DFT results

We ran DD-PBE0 on HSE06 geometries on vanadium on the Mg site in magnesium oxide MgO (charge +2, spin 1/2, about D4h symmetry) and found that its spin population summed over all Mg atoms is 0.00 electrons, its spin population summed over all O atoms is 0.03 electrons and its spin population summed over all V atoms is 0.97 electrons.